With r2SCAN, we obtain for orthorhombic AlNb2HfC4 [Pmmm] a λe-ph of 0.705 and a 300 K electron mean free path of 4.883 nm. With r2SCAN, we obtain for orthorhombic Al2CoY [Cmcm] (at the lattice parameters of YPdAl2) a λe-ph of 0.467 and a 300 K electron mean free path of 3.724 nm. With r2SCAN, we obtain for orthorhombic SnTi3 [Pmmn] (at the lattice parameters of Ti3Al) a λe-ph of 0.761 and a 300 K electron mean free path of 1.805 nm. With r2SCAN, we obtain for cubic Zr4C3N [Pm-3m] (at the lattice parameters of Ti4C3N) a λe-ph of 0.325 and a 300 K electron mean free path of 20.14 nm. With r2SCAN, we obtain for orthorhombic NbHfCN [Pmma] a λe-ph of 0.600 and a 300 K electron mean free path of 4.976 nm. With PBEsol, we obtain for cubic W3V [Fm-3m] a λe-ph of 0.185 and a 300 K electron mean free path of 23.15 nm. Calculations on TaNiB [Cmcm] with PBEsol yield a λe-ph of 0.248 and a 300 K electron mean free path of 9.364 nm. Calculations on orthorhombic ZnPtBa2 [Amm2] (at the lattice parameters of Sr2PtZn) with PBEsol yield a λe-ph of 0.567 and a 300 K electron mean free path of 3.419 nm.